alpha-cristobalite SiO₂ (101) surface carrying 4.9 × 10¹⁴ single silanols/cm², band of the O-H stretch of hydrogen-bonded OH bonded to Si (the highest in wavenumber of 4 such; one mode per cell) at the reacting site before the step Si-O-H* + HfCl4 → Si-O-HfCl3* + HCl (earlier: SiCl4 binds at O-H and loses Cl as HCl, then H2O replaces the grafted group's Cl with OH, releasing HCl (three times)), in-plane cell area of 1.6 nm² | rev-vdW-DF2 (remark: not checked against measurements) | out-of-plane IR intensity per cell: 140 km/mol